formula & space group & theory & remark & mixing energy relative to KNbO3 and NaNbO3 in the R3m structure [meV/atom] \\
\hline
KNaNb2O6 & R3m & SevenNet-l3i5 (machine-learned potential) & doubtful: the cell and its end members may not have kept one structure & 2.417 \\